At the MACE-MPA-0 (machine-learned potential) level, ordered Ba0.5Sr0.5Cl2 [R-3m] shows a modulus of rigidity (Hill average) of 11.50 GPa, an isotropic Young's modulus in the Voigt–Reuss–Hill (VRH) scheme of 30.55 GPa, a C11 of 44.32 GPa, a C12 of 21.15 GPa, a C13 of 24.05 GPa and a C33 of 38.80 GPa. At the GGA-PBEsol level, a zinc atom occupying a gallium lattice site (ZnGa) in GaIrSc [Pnma] (1/8 substitution) shows a density of electronic states g(E) within roughly 0.4 eV on either side of the Fermi level of 0.537 states/eV per atom. At the GGA-PBEsol level, Hg2MgO3 [Cmc21] shows a theoretical band gap E_g of 0.00 eV. At the HSE level, a neutral manganese vacancy defect (VMn) in Al8Mn4Sc [I4/mmm] (26-atom supercell, elemental reference states) (remark: doubtful: it includes the strain energy of another functional's geometry) shows a formation energy of 0.47 eV. According to GGA-PBEsol, SnPd2Ni2Ag [Imm2] has a cell volume per atom of 14.8 Å³/atom. According to DFT-LDA, a neutral sulfur-on-selenium antisite defect (SSe) (site 1 of 4) in WNbS2Se2 [Cm] (24 atoms per supercell) has a density of electronic states g(E) within roughly 0.4 eV on either side of the Fermi level of 0.460 states/eV per atom. At the r2SCAN+rVV10 level, Pd2Pt4Mg2B [I4/mmm] shows a density of electronic states g(E) within roughly 0.2 eV on either side of the Fermi level of 0.450 states/eV per atom. At the r²SCAN level, a germanium atom occupying a tin lattice site (GeSn) in SnZn2AuSr [I4mm] (11.1% Ge-doped) shows a density of electronic states g(E) within roughly 0.4 eV on either side of the Fermi level of 0.330 states/eV per atom. At the HSE06+D3 level, a sheet of Bi3SbS2Te4 [Pm] (number of layers: 1) shows a cleaving energy of 0.25 J m⁻². According to GGA-PBEsol, Mg2La3Ag [P4/mmm] has a density of electronic states g(E) within roughly 0.2 eV on either side of the Fermi level of 1.026 states/eV per atom, a modulus of rigidity (Hill average) of 18.22 GPa, an isotropic Young's modulus in the Voigt–Reuss–Hill (VRH) scheme of 47.74 GPa, a C11 of 55.17 GPa, a C12 of 40.73 GPa and a C13 of 35.27 GPa. At the GGA-PBEsol level, a neutral Ni vacancy (next to 4 B, 4 Fe and 7 Ni) in FeNi3B2 [C2] (36-atom cell, from the pure elements) shows a formation energy of 1.84 eV. At the BLYP level, TaSi7C8 [R3m] (remark: doubtful: it includes the strain energy of another functional's geometry) shows a ΔE_f of -0.18 eV atom⁻¹. According to r²SCAN, MgNiSi [P4/nmm] has a cell volume per atom of 14.9 Å³/atom. At the BEEF-vdW level, a (100) slab of Hg2MgSe3 [Imm2] (d_slab = 10.8 Å) shows an electron affinity χ of 4.81 eV. According to PBEsol+DMFT, an arsenic atom occupying a germanium lattice site (AsGe) in CoMn2Ge [P4/mmm] (1/8 substitution) has a max. long-lived d moment (PM state) of 2.408 Bohr magnetons and a largest instantaneous d-shell moment m_inst of 2.884 Bohr magnetons. At the r²SCAN level, Co substituting for Pt (site 2 of 3) in FePt5 [C2/m] (1 in 40) (remark: doubtful: the cells may be in different spin or electronic states, so their differences needn't come from the stated change) shows a substitutional energy of 0.20 eV. According to GGA-PBEsol, a (10-10) slab of Ni2H [P-3m1] (d_slab = 10.9 Å) has a net magnetization of 0.20 Bohr magnetons per atom. At the r2SCAN+rVV10 level, Al2Mg6Sr [P4/mmm] shows a density of electronic states g(E) within roughly 0.4 eV on either side of the Fermi level of 0.414 states/eV per atom. According to DFT-LDA, a neutral arsenic interstitial (As_{i}) in Ga4InAsSb4 [Cm] (30-atom supercell, elemental reference states) (remark: doubtful: it includes the strain energy of another functional's geometry) has a formation energy of 2.26 eV. According to TPSS, a sheet of ZrHf3S2Se6 [Pm] (2 ML) has a theoretical band gap E_g of 0.62 eV. According to SG4, a platinum atom occupying a nickel lattice site (PtNi) in NiRh5Ta2 [Pbam] (1/4 substitution) has a density of electronic states g(E) within roughly 0.4 eV on either side of the Fermi level of 0.631 states/eV per atom. According to HSE, SnGe2SiS8 [P2] has a cell volume per atom of 25.3 Å³/atom. At the HSE level, a mercury atom occupying an aluminum lattice site (HgAl) in Al2AuZr [P4/mmm] (1/16 substitution) (remark: doubtful: it includes the strain energy of another functional's geometry) shows a substitutional energy of 0.99 eV. At the r²SCAN level, a (001) slab of NbScP [Pnma] (d_slab = 12.3 Å) (remark: doubtful: it includes the strain energy of another functional's geometry) shows a surface energy of 1.93 J m⁻². According to GGA-PBEsol, a (100) slab of Ti2HfC [Cmmm] (d_slab = 6.9 Å) has a theoretical band gap E_g of 0.00 eV. At the r²SCAN level, a (11-20) slab of CuNiTa [P-6m2] (d_slab = 4.1 Å) shows a density of electronic states g(E) within roughly 0.2 eV on either side of the Fermi level of 0.932 states/eV per atom. At the r2SCAN+D3(BJ) level, a gold atom occupying a selenium lattice site (AuSe) in β-InSe [P63/mmc] (1/16 substitution) (remark: doubtful: the moment doesn't fit the electron count, so bands are partly filled on this k-mesh) shows a total magnetization of the cell of 0.779 Bohr magnetons and a highest spin moment of any atom of 0.091 Bohr magnetons. According to GGA-PBEsol, a neutral In vacancy in AgIn2 [Fm-3m] (24-atom cell) has a density of electronic states g(E) within roughly 0.4 eV on either side of the Fermi level of 0.366 states/eV per atom. According to GGA-PBEsol, a neutral barium vacancy defect (VBa) (next to 3 Ag and 4 Ga) in GaAg3Ba4 [Pmm2] (32-atom supercell, elemental reference states) has a formation energy of 1.83 eV. At the mTASK level, a neutral copper vacancy defect (VCu) in CuBaPS4 [I-4] (28 atoms per supercell) shows a theoretical widest DOS gap near the Fermi level E_F of 3.236 eV and a theoretical energy gap between occupied and unoccupied states of 0.000 eV. According to PET-OMat-S (machine-learned potential), a tantalum atom occupying a hafnium lattice site (Ta_{Hf}) (site 2 of 2) in VZrHf2N4 [R3m] (1/8 substitution) (remark: doubtful: the cells may differ in a second way, such as a distortion that only some of them made, so their differences needn't come from the stated change) has a substitutional energy of 1.56 eV. According to r²SCAN, a (100) film of NiYb2BaO5 (thickness of about 7 Å, with substitution of the outermost Ni by Pt) (remark: 4f moments left out) has a net magnetization of 0.11 Bohr magnetons per atom.